Computed values

When a Zr₄Si₇(112) slab [P-4m2] is calculated with DFT (r2SCAN), the surface energy is 1.7 J/m².
We ran DFT (r2SCAN) on a RuVSi(10-13) slab [P6₃/mmc] (remark: perhaps lowered by a distortion) and found that its surface energy is 1.9 J/m².
When the (132) surface of MgGaSbSe [Pmm2] is calculated with r2SCAN+rVV10, the surface energy is 0.6 J/m².
When a Zn₁₀Mg₅Ca₃(11-2) slab [Cc] is calculated with DFT (r2SCAN), the surface energy is 0.9 J/m².
When a PaKO₃(01-12) slab [R-3c] is calculated with DFT (r2SCAN), the surface energy is 0.9 J/m².
When the (103) surface of CaAu2Si2 [I4/mmm] is calculated with DFT (PBEsol), the surface energy is 0.9 J/m².
We ran r2SCAN+rVV10 on an Al₇Sb₉(211) slab [F-43m] and found that its surface energy is 0.7 J/m².
When the (103) surface of Be2Si5N8 [P-42m] is calculated with DFT (r2SCAN), the surface energy is 2.8 J/m².
We ran DFT (r2SCAN) on a Hf₃O(11-20) slab [R-3c] and found that its surface energy is 2.1 J/m².
We ran DFT (r2SCAN) on a Mg₃H₄O(01-14) slab [P3m1] and found that its surface energy is 0.5 J/m².
We ran DFT (r2SCAN) on a BeGeN₂(100) slab [P4₁2₁2] and found that its surface energy is 1.5 J/m².
We ran r2SCAN+rVV10 on the (0001) surface of NbS2 [P63mc] and found that its surface energy is 0.2 J/m².
We ran r2SCAN+rVV10 on a Pa₃C(012) slab [Immm] and found that its surface energy is 1.8 J/m².
When a PdHgCs₂F₆(111) slab [Fm-3m] is calculated with DFT (r2SCAN) (remark: perhaps lowered by a distortion), the surface energy is 0.5 J/m².
When the (111) surface of Nb2RhB2 [P4/mnc] is calculated with DFT (r2SCAN), the surface energy is 2.8 J/m².
We ran r2SCAN+rVV10 on a RuLa₂CN₂(112) slab [Immm] and found that its surface energy is 0.7 J/m².
When an Al₃Hf₅N(10-12) slab [P6₃/mcm] is calculated with DFT (r2SCAN), the surface energy is 2.1 J/m².
We ran DFT (r2SCAN) on a CaLiO(101) slab [P4₂/mmc] (remark: perhaps lowered by a distortion) and found that its surface energy is 0.3 J/m².
We ran DFT (r2SCAN) on a Cu₂PdTe(001) slab [I4/mmm] and found that its surface energy is 0.1 J/m².
We ran DFT (r2SCAN) on the (111) surface of Ba3MgGeN4 [Pnna] and found that its surface energy is 0.8 J/m².
When the (0001) surface of Ba2BiNbO6 [R-3] is calculated with DFT (r2SCAN), the surface energy is 0.6 J/m².
When the (103) facet of tantalum disilicide (TaSi₂) [I4/mmm] is calculated with DFT (PBEsol), the surface energy is 2.2 J/m².
When an Al₂La₃I₄(0001) slab [P-3m1] is calculated with DFT (r2SCAN), the surface energy is 0.0 J/m².
When a Cs₄KSiBiAs₂(101) slab [P2₁/m] is calculated with DFT (r2SCAN), the surface energy is 0.1 J/m².
We ran DFT (r2SCAN) on a rhombohedral CuLaO₃(11-20) slab and found that its surface energy is 1.2 J/m².
We ran r2SCAN+rVV10 on a Bi₃Pb₄(11-20) slab [P6₃/m] and found that its surface energy is 0.4 J/m².
When an AgO₂(210) slab [P4₂/mnm] is calculated with DFT (r2SCAN), the surface energy is 0.6 J/m².
We ran DFT (r2SCAN) on a Ga₄Co₅Fe(111) slab [P4/mmm] and found that its surface energy is 1.9 J/m².
When the (110) surface of Sr2C3 [I-43d] is calculated with DFT (r2SCAN), the surface energy is 0.7 J/m².
When the (11-23) facet of trifluorosulfonium tetrafluoroborate ((SF₃)(BF₄)) [R3m] is calculated with r2SCAN+rVV10, the surface energy is 0.2 J/m².
We ran DFT (r2SCAN) on a Re₄PbO₁₂(310) slab [Im-3m] (alternative termination) and found that its surface energy is 1.1 J/m².
We ran DFT (r2SCAN) on an AlV₃Zr₂(10-11) slab [P6₃/mmc] and found that its surface energy is 2.0 J/m².